Q: What does DFT (PBEsol) give for V3CoGe2 (space group P3m1, No. 156)?
A: The calculated bandgap is 0.00 eV.

Q: What does r2SCAN meta-GGA give for Fe2Ta2LaSr3O12 (space group P1, No. 1) (spins ferromagnetic)?
A: The net spin moment is 0.45 μ_B/atom.